DFT results

PBE+U predicts that triclinic O6SSr2V in No. 2 has a lattice constant a of 5.464 angstrom, a b of 5.466 angstrom and a unit-cell parameter c of 7.871 angstrom.

DFT (PBEsol) predicts that Co5Ni3SiGe3 in P3m1 (at 12 GPa) has a lattice constant a of 3.874 angstrom, a unit-cell parameter c of 9.706 angstrom, a calculated density of 9.432 g cm⁻³, an average distance from each atom to its closest neighbor of 2.292 angstrom, a d_min(Si–first shell) of 2.241 angstrom and a largest Si–ligand distance in the first coordination shell of 2.559 angstrom.

r2SCAN meta-GGA predicts that Na4CuPdF8 in P-1 (+1.6% biaxial strain in the (100) plane) has a lattice constant a of 3.237 angstrom, a b of 5.840 angstrom, a unit-cell parameter c of 9.443 angstrom, a calculated density of 3.864 g cm⁻³, an average distance from each atom to its closest neighbor of 2.035 angstrom and a d_min(Na–first shell) of 2.246 angstrom.

DFT (PBEsol) gives a two-dimensional (2D) nanosheet of VS2 (vanadium disulfide) a lattice constant a of 3.126 angstrom, an average distance from each atom to its closest neighbor of 2.331 angstrom, a distance between the outermost atomic planes of 2.951 angstrom, a d_min(V–first shell) of 2.331 angstrom and a largest V–ligand distance in the first coordination shell of 2.331 angstrom.

PBE+U gives monoclinic GdNb3O9 in No. 12 a lattice constant a of 12.67 angstrom, a b of 7.649 angstrom, a unit-cell parameter c of 6.562 angstrom and a conventional unit cell angle β of 94.50 degrees.

DFT (PBEsol) predicts that hexagonal Cu6GeZn in No. 187 (+1% uniaxial strain along [0001]) has a lattice constant a of 5.135 angstrom, a unit-cell parameter c of 4.224 angstrom, a calculated density of 8.942 g cm⁻³, an average distance from each atom to its closest neighbor of 2.552 angstrom, a d_min(Ge–first shell) of 2.567 angstrom and a largest Ge–ligand distance in the first coordination shell of 2.590 angstrom.

DFT (PBE) gives cubic O3PbV in No. 221 a lattice constant a of 3.907 angstrom, a calculated density of 8.523 g cm⁻³ and an average distance from each atom to its closest neighbor of 2.115 angstrom.

PBE+D3(BJ) gives orthorhombic AlB2N3 in No. 38 a lattice constant a of 6.701 angstrom, a b of 2.698 angstrom, a unit-cell parameter c of 14.44 angstrom, a calculated density of 2.305 g cm⁻³, an average distance from each atom to its closest neighbor of 1.546 angstrom and a d_min(N–first shell) of 1.360 angstrom.

DFT (PBEsol) gives rhombohedral Cd2IP in No. 160 a lattice constant a of 4.340 angstrom, a unit-cell parameter c of 22.61 angstrom, a calculated density of 5.168 g cm⁻³, an average distance from each atom to its closest neighbor of 2.585 angstrom, a d_min(P–first shell) of 2.436 angstrom and a largest P–ligand distance in the first coordination shell of 2.509 angstrom.

DFT (PBEsol) predicts that monoclinic Ni2PdSi4Zr in No. 6 has a lattice constant a of 5.440 angstrom, a b of 3.620 angstrom, a unit-cell parameter c of 11.46 angstrom, a calculated density of 6.330 g cm⁻³, an average distance from each atom to its closest neighbor of 2.366 angstrom and a conventional unit cell angle β of 96.61 degrees.

DFT (PBEsol) gives orthorhombic IrNiRu2 in No. 25 a lattice constant a of 2.684 angstrom, a b of 4.195 angstrom, a unit-cell parameter c of 4.580 angstrom, a calculated density of 14.59 g cm⁻³, an average distance from each atom to its closest neighbor of 2.576 angstrom and a d_min(Ir–first shell) of 2.563 angstrom.

DFT (PBE) gives hexagonal Fe7Ge4 in No. 187 a lattice constant a of 4.064 angstrom, a unit-cell parameter c of 9.945 angstrom, a calculated density of 7.956 g cm⁻³ and an average distance from each atom to its closest neighbor of 2.392 angstrom.